{"compound": "Al(C₂H₅)F* dissociation to AlF* + C₂H₅* on Al₃Ta(110)-Al", "method": "rev-vdW-DF2", "remark": "this method missed its lab check; the saddle has no imaginary mode on a rigid slab; the saddle is mainly another motion than the bond's breaking", "activation barrier relative to the adsorbed reactant [eV]": 0.99}
{"compound": "Si–N bond cleavage by aqueous HF₂⁻ in the silicon nitride cluster model Si(OH)₂F-NHSiH₃", "system": "microsolvated by 3 extra waters, 1 mol/L etchant, associative route", "method": "ωB97M-V/SMD//B3LYP-D4", "remark": "this method missed its lab check; the change with temperature is unreliable; ωB97M-V's Si-N barriers are far below those from measured etch rates", "effective activation Gibbs energy at 80 °C (maximum rise above the lowest preceding minimum, reactants included) [kJ mol⁻¹]": 47.4, "log10 of the pseudo-first-order Eyring rate constant per bond in s⁻¹ at 80 °C and 1 mol/L etchant": 5.9}
{"compound": "two-atom system of uncharged He and Ge in free space", "system": "lowest-energy state found, with respect to the isolated atoms", "method": "scalar-relativistic PBE0", "remark": "not checked against measurements", "interaction energy at a separation of 0.3 Å [eV]": 537.4, "interaction energy at a separation of 0.35 Å [eV]": 369.5, "interaction energy at a separation of 0.4 Å [eV]": 265.8, "interaction energy at a separation of 0.45 Å [eV]": 197.9, "interaction energy at a separation of 0.5 Å [eV]": 150.7, "interaction energy at a separation of 0.6 Å [eV]": 90.08}
{"compound": "surface reaction CH₂NH_ads → CHNH_ads + H_ads on NiSi(010) terminated by both Ni and Si atoms (axis convention b < a < c)", "method": "harmonic transition-state theory on r2SCAN+rVV10//rev-vdW-DF2", "remark": "the same calculation in rev-vdW-DF2 missed its lab check on barriers", "200 °C forward rate constant, log10(k/s⁻¹)": 3.3, "300 °C forward rate constant, log10(k/s⁻¹)": 5.1, "400 °C forward rate constant, log10(k/s⁻¹)": 6.4, "lg(k_rev/s⁻¹) at 300 °C, site-normalised, unit coverages": 6.3, "base-10 logarithm of the reactive sticking coefficient at 300 °C": 0.0}